First-principles data

[SG4] Si₈C₇Ge (#216), neutral Ge-on-Si antisite defect (3-fold site), relative to the pure elements, supercell of 64 atoms: formation energy = 1.18 eV
[DFT-HSE06] Ga2Al2N3P (R3m), neutral N-on-P antisite, 32-atom cell, from the pure elements (remark: doubtful: it includes the strain energy of another functional's geometry): formation energy = -1.42 eV
[optB88-vdW] WTa₂Zr₂C₅ (#8), neutral C vacancy (site 3 of 5), relative to the pure elements, supercell of 30 atoms (remark: doubtful: it includes the strain energy of another functional's geometry): formation energy = 1.09 eV
[OFR2] Al₅Ga₃P₄As₄ (#160), neutral As-on-Ga antisite defect (next to 1 As and 3 P), relative to the pure elements, supercell of 48 atoms (remark: doubtful: it includes the strain energy of another functional's geometry): formation energy = 2.31 eV
[DFT-HSE06] Cd₂Ba₂As₃ (#12), neutral As vacancy (7-fold site), relative to the pure elements, supercell of 42 atoms (remark: doubtful: it includes the strain energy of another functional's geometry): formation energy = 2.73 eV
[DFT-HSE06] Ti3Si (Pm-3n), neutral Ti vacancy, 32-atom cell, Si-rich (remark: doubtful: it includes the strain energy of another functional's geometry): formation energy = 0.57 eV
[PET-OMat-S (machine-learned potential)] W₃Ge (#223), neutral Ge-on-W antisite defect, 32-atom cell, W-rich growth conditions: formation energy = 0.74 eV
[DFT-HSE06] KRb₄F₅ (#71), neutral F interstitial, relative to the pure elements, supercell of 30 atoms (remark: doubtful: it includes the strain energy of another functional's geometry): formation energy = 0.63 eV
[DFT-HSE06] PdMg₁₁Ca (#2), neutral Pd-on-Mg antisite defect (next to 2 Ca, 9 Mg and 1 Pd), relative to the pure elements, supercell of 26 atoms (remark: doubtful: it includes the strain energy of another functional's geometry): formation energy = -1.65 eV
[DFT-PBEsol] Al₂RhRu₃Ti₂ (#25), neutral Rh vacancy, relative to the pure elements, supercell of 32 atoms: formation energy = 2.84 eV
[DFT-r2SCAN] Al₅Ag₄Ni (#6), neutral Al vacancy (site 4 of 5), relative to the pure elements, supercell of 40 atoms (remark: doubtful: it includes the strain energy of another functional's geometry): formation energy = 0.60 eV
[DFT-HSE06] CuCaO₂ (#63), neutral Cu vacancy, relative to the pure elements, supercell of 32 atoms (remark: doubtful: it includes the strain energy of another functional's geometry): formation energy = 0.65 eV
[vdW-DF3-opt2] AlBa₂Te₄ (#11), neutral Te vacancy (site 3 of 3), relative to the pure elements, supercell of 28 atoms (remark: doubtful: it includes the strain energy of another functional's geometry): formation energy = 1.13 eV
[rev-vdW-DF2] MoWNb₂ (#123), neutral W-on-Mo antisite defect, relative to the pure elements, supercell of 32 atoms (remark: doubtful: it includes the strain energy of another functional's geometry): formation energy = 0.24 eV
[optB88-vdW] Zn₄ScLa₃ (#123), neutral Zn vacancy (5-fold site), relative to the pure elements, supercell of 32 atoms (remark: doubtful: it includes the strain energy of another functional's geometry): formation energy = 1.51 eV
[MS-PBEl] AlTi₃C (#63), neutral Ti vacancy (15-fold site), relative to the pure elements, supercell of 30 atoms (remark: doubtful: it includes the strain energy of another functional's geometry): formation energy = 4.33 eV